Simulation summary

Ta4N5 (space group I4/m, No. 87), (130)-oriented surface
functional: r²SCAN
surface energy: 1.57 J/m2

Hf3Os3GeSb2 (space group P-62m), (20-21) surface
functional: r²SCAN
surface energy: 1.26 J/m2

Sr2AlGe3 (space group P3m1), (0001) surface
functional: r²SCAN
surface energy: 0.80 J/m2

ordered Hf0.5Ti0.5W2 (space group F-43m, No. 216), (211)-oriented surface
functional: GGA-PBEsol
surface energy: 3.33 J/m2